DFT results

HSE06 run on monoclinic HfO2 [P21/c], La on Hf's site next to a vacancy of O, charge +2, spin 1/2, on the O site with 3 Hf at a mean 2.08 Å, about C1 symmetry, nucleus: Hf with 7 O at 2.04 to 2.21 Å, 2.19 Å from the atom with the most spin finished: net spin on the atom (in its Voronoi cell) = -0.010 electrons, net p spin on the atom (in its PAW sphere) = -0.001 electrons, net d spin on the atom (in its PAW sphere) = -0.010 electrons
BEEF-vdW on rescaled rev-vdW-DF2 geometries run on Si-terminated C54-TiSi2(111) with one Ti atom 4.7 Å below the surface replaced by As, axes a < b < c (remark: the same calculation in rev-vdW-DF2 missed its lab check on pure metals; the clean surface is partly reconstructed) finished: substitution energy (As taken from gaseous AsH3 minus 3/2 H2, Ti returned to solid Ti) = 3.70 eV
transition-state theory on optB88-vdW//r²SCAN+rVV10 run on OH-terminated amorphous Al2O3 (7.2 OH nm⁻²), reaction C3H9OSi* + H2 → C3H10OSi + H* at a full inhibitor layer of chlorotrimethylsilane (bound by SiMe3Cl + H* → SiC3H9* + HCl; 2.7 per nm²), 1.11 nm² cell, gas at 10 Pa (remark: r2SCAN+rVV10 missed its lab check on layers' densities and losses; one patch of a glass that a learned potential made; other bonds change too; the slab has a lower form) finished: log10 of the reverse rate constant in s⁻¹ (250 °C) = 7.7, Arrhenius activation energy of desorption of the gaseous product (250 °C) = 1.22 eV, log10 of the rate constant of desorption of the gaseous product in s⁻¹ (250 °C) = 6.7
r²SCAN ΔSCF run on amorphous InGaZnO4 (cooled at 3 K/ps), O atom (neighbours Ga at 1.86 Å (which has 4 O), Zn at 2.02 Å (4 O), Zn at 2.08 Å (4 O), Zn at 2.17 Å (4 O); 2.56 Å from the defect) at an O vacancy (charge +2; the missing O was bonded to 1 In and 2 Ga; nearest metals Ga at 2.4 Å, Zn at 2.7 Å, Ga at 2.7 Å, In at 2.8 Å and Zn at 2.8 Å) (remark: not checked against measurements; a learned potential made the glass; without the cell's charged background, about 0.2 eV higher per unit of positive charge) finished: core-level O 1s binding-energy shift (relative to its element's mean in the defect-free film) = 0.53 eV